[GGA-PBE] HfTa2Nb4N7 (space group C2/m, #12): density of states within about 0.4 eV of the Fermi energy = 0.382 states/eV per atom
[r2SCAN meta-GGA] NbWSSe3 (space group P3m1), neutral Nb vacancy, 24-atom cell: density of states within about 0.4 eV of the Fermi energy = 0.287 states/eV per atom